DFT results

Formula, Functional, Remark, Result
dysprosium(0001)/Nb3Pt(111) junction, r2SCAN+rVV10, -, work of separation 3.70 J/m²; shortest distance across 2.75 Å; contact potential -0.68 eV
ruthenium aluminide (111)/sodium arsenide (0001) junction, r2SCAN+rVV10, this method failed a lab check: work of separation, work of separation 1.73 J/m²
CoPt(100)/La2BiO2(101) junction, r2SCAN+rVV10, -, work of separation 2.31 J/m²; shortest distance across 2.34 Å; contact potential 1.31 eV
film of thulium oxyiodide (001) on copper cadmium tin sulfide (001), r2SCAN+rVV10 with HSE06 band edges, 4f levels left out, valence offset (film less substrate) -1.45 eV; conduction offset (film less substrate) 1.49 eV
"europium disilicide on a silicon(001) substrate, with Zr segregation", r2SCAN with HSE06 band edges, this method failed its lab check, electron barrier 0.39 eV; hole barrier 0.73 eV
a-Y0.5Zr0.5O1.27N0.32 in contact with 4H-SiC, r2SCAN with hybrid band edges, a learned potential made the glass, hole barrier 1.419 eV
junction between SrTi0.25Sn0.75O3 and lead zirconate grown on Sr0.5Ca0.5Hf0.25Sn0.75O3(001), a dielectric-dependent hybrid + spin-orbit coupling, this method failed a lab check: barrier for electrons, electron barrier from the first layer into the second -0.641 eV
"Hf2Si on Si(001), with segregated P", r2SCAN with HSE06 band edges, this method failed its lab check, electron barrier 0.36 eV; hole barrier 0.76 eV
Cr3La/a-Al2O3, r2SCAN with HSE06 band edges, a learned potential made the glass; doubtful, hole barrier 5.017 eV
I4/mmm WSi2(001) on I-43m Ca4Al6O13(100), r2SCAN+rVV10 with HSE06 band edges, this method failed a lab check: a barrier's change between two metals on one substrate, electron barrier 3.33 eV; hole barrier 2.26 eV
PtGa2 on Si(001), r2SCAN with HSE06 band edges, this method failed its lab check, electron barrier 0.75 eV; hole barrier 0.37 eV
germanium nitride (10-10)/strontium chloride (110) junction, r2SCAN+rVV10, -, work of separation 0.86 J/m²; shortest distance across 2.20 Å; interface dipole 1.09 eV